Simulation summary

| formula | space group | theory | result | measured |
|---|---|---|---|---|
| K₄Li₃Be₃(BF₄)F₁₂ | Cc | r2SCAN+rVV10 | theoretical density 2.17 g/cc; ΔE vs. competing phases 28 meV atom⁻¹; E_coh 4.82 eV/atom | - |
| K₂PdI₄ | P4/mmm | r²SCAN | theoretical density 3.85 g/cc; ΔE vs. competing phases 20 meV atom⁻¹; E_coh 2.63 eV/atom | - |
| SbF3 | Cmc21 | r²SCAN | theoretical density 4.38 g/cc; ΔE vs. competing phases 51 meV atom⁻¹; E_coh 3.73 eV/atom | SbF3 (Ama2): cohesive energy = 3.66 eV per atom (heats of formation); SbF3 (orthorhombic, Ama2): density = 4.379 g/cm³ (294 K) |
| Li₂CuVS₄ | P-42m | r2SCAN+rVV10 | theoretical density 2.33 g/cc; ΔE vs. competing phases 21 meV atom⁻¹; E_coh 4.13 eV/atom | - |
| Ac₃BeAlS₇ | P6₃ | r²SCAN | theoretical density 5.38 g/cc; ΔE vs. competing phases 65 meV atom⁻¹; E_coh 5.24 eV/atom | - |
| HfBe | Cmcm | r²SCAN | theoretical density 10.04 g/cc; ΔE vs. competing phases 45 meV atom⁻¹; E_coh 5.19 eV/atom; density of states at the Fermi level 0.84 per eV per atom | - |
| CsMgInSb₂ | I-4m2 | r2SCAN+rVV10 | theoretical density 4.97 g/cc; E_coh 2.74 eV/atom | - |
| LaRhH₃ | Pm-3m | PBE | theoretical density 7.42 g/cc; ΔE vs. competing phases -103 meV atom⁻¹; E_coh 3.91 eV/atom; density of states at the Fermi level 0.34 per eV per atom | - |